## BaMg2(SO4)3 (R-3c)
NEVPT2 results
Ni²⁺ ³T_2 absorption band energy: 0.78 eV
Ni²⁺ ³A_2 → ³T_1(F) transition energy: 1.34 eV
Ni²⁺ ³A_2 → ³T_1(P) transition energy: 3.05 eV

## zinc antimonate (P-31m)
NEVPT2 results
Ni²⁺ ³T_2 absorption band energy: 0.66 eV
Ni²⁺ ³A_2 → ³T_1(F) transition energy: 1.14 eV
Ni²⁺ ³A_2 → ³T_1(P) transition energy: 2.89 eV

## Y10Mg11In12O44 (P-1)
NEVPT2 results
Ni²⁺ ³T_2 absorption band energy: 0.77 eV
Ni²⁺ ³A_2 → ³T_1(F) transition energy: 1.31 eV
Ni²⁺ ³A_2 → ³T_1(P) transition energy: 3.01 eV